## monoclinic HfO2 [P2_1/c, No. 14], O-site C, on the O site with 4 Hf neighbours at a mean 2.20 Å, net spin 1 μB at charge -1 and 0 μB at charge -2
DD-r2SCAN results
remark: one charge is never the lowest (negative U); the host also self-traps holes; from an extrapolated curve; such barriers missed their lab check, and real ones can be far lower
classical capture barrier from the configuration-coordinate curves (hole capture at charge -2): 1.83 eV